We ran MACE-MPA-0 (machine-learned potential) on IrCuAl4 (space group P4/mmm) and found that its B0 is 118 GPa.

We ran SevenNet-0 (machine-learned potential) on Ce2GdO3 (space group P-3m1) and found that its B0 is 166 GPa.

When SnMgTe2 (space group No. 123) is calculated with MACE-MPA-0 (machine-learned potential), the B0 is 37 GPa.

When ordered W0.25Mo0.75Te2 (space group No. 187) is calculated with optB88-vdW, the B0 is 37 GPa.